Simulation summary

According to ωB97M-V/SMD//B3LYP-D4, TS3 for Mo–O cleavage by H2SO4 in the MoO3 cluster model MoO2(OH)-OMoO2OH in aqueous solution (3 further explicit waters, etchant at 1 mol/L, its parts already together, a path on which the metal first binds the new group; at this point: Mo-O breaks) has a Wiberg index of the scissile Mo–O bond to the leaving group of 0.06, an IAO atomic charge at the Mo centre of 1.90 e and an IAO charge on the leaving O of -0.77 e.

At the ωB97M-V/SMD//B3LYP-D4 level, the transition state of neutral hydrolysis of the Mo-O bond in MoO2(OH)-OMoO2OH (MoO3 cluster) in aqueous solution (6 further explicit waters, in pure water, hydrolysis; at this point: Mo-O breaks) shows a Wiberg index of the scissile Mo–O bond to the leaving group of 0.04, an IAO atomic charge at the Mo centre of 1.92 e and an IAO charge on the leaving O of -0.83 e.

At the ωB97M-V/SMD//B3LYP-D4 level, the aqueous Mo–O cleavage intermediate of MoO2(OH)-OMoO2OH (cluster model for MoO3) with H3PO4 as the attacking reagent (1 further explicit water, etchant at 1 mol/L, a path on which the metal first binds the new group; at this point: with the bond whole and a new group other than water on the metal) shows a Wiberg index of the scissile Mo–O bond to the leaving group of 0.70, an IAO atomic charge at the Mo centre of 1.88 e and an IAO charge on the leaving O of -0.78 e.

According to ωB97M-V/SMD//B3LYP-D4, the second transition state in the aqueous cleavage of the Mo-O bond of MoO2(OH)-OMoO2OH (a cluster model of MoO3) by acetic acid (3 further explicit waters, etchant at 1 mol/L, a path on which the metal first binds the new group; at this point: Mo-O forms) has a Wiberg index of the scissile Mo–O bond to the leaving group of 1.01 and a WBI of the forming Mo–O bond of 0.07.